DFT results

Formula; Case; Theory; Remark; EB(Zr 3d5/2) (adsorbate-free surface E_vac = 0, calibrated to one experimental line) [eV]
bare m-ZrO2(-111) surface; "surface Zr atom (bonded to 6 O, and to O of the adsorbate; 1.3 Å below the adsorbate-free surface's top heavy atom; one of 2 alike) beside reacted HCOOH (split into CHO2 (on Zr) and H (on O)), adsorption density 0.75 nm⁻²"; HSE06 ΔSCF on r2SCAN+rVV10 geometries; "its lab check passed, but had no case like this; its calibration, in a metal, may not carry over; other products may be lower; less sure for a transition metal in a compound"; 186.85